At the PET-MAD-S 1.6 (machine-learned potential) level, Zr2InC MAX phase (P63/mmc) (+2% biaxial strain in the (0001) plane, other dimensions held) shows an energy relative to the unstrained cell of 12.87 meV/atom and a mean in-plane stress, positive in tension of 5.404 GPa. At the GGA-PBEsol level, an isolated sheet of nickel hexathiohypodiphosphate (remark: not the ground state) shows a work function of 5.12 eV. At the GGA-PBEsol level, Sc4InN5 (C2/m) (+1% biaxial strain in the (001) plane) shows a volume of 11.6 Å³/atom. According to GGA-PBE, HfFe4Al8 (I4/mmm) has a formation energy of -0.41 eV/atom. At the LAK level, AuK2SbCl6 (Fm-3m, #225) shows an electron effective mass of 0.28 m_e. At the GGA-PBEsol level, an isolated sheet of lead monoselenide (uniaxially strained in-plane by -1%, normal to a shortest lattice vector) shows an ionization potential of 4.35 eV. According to GGA-PBE, Ni2CuSn intermetallic (F-43m, #216) (remark: without LO-TO splitting) has a highest zone-center phonon of 212 cm-1. At the HSEsol level, delafossite ScAgO2 (R-3m, #166) shows a calculated smallest direct gap of 4.172 eV.